| crystal | symmetry | functional | calculated lowest direct bandgap [eV] | calculated energy gap including spin-orbit interaction [eV] |
|---|---|---|---|---|
| hexagonal LiBeSb | P6₃mc | HSE06 | 1.77 | 1.13 |